| Formula | System | Functional | Remark | Minimum segregation energy over all sites, relative to a substitutional site in bulk Mo (negative if bound) [eV] |
|---|---|---|---|---|
| As at a Σ17(530)[001] STGB of bcc Mo | Γ = 1/0.87 atoms/nm² | RPBE | the same calculation in r2SCAN missed its lab check | -0.91 |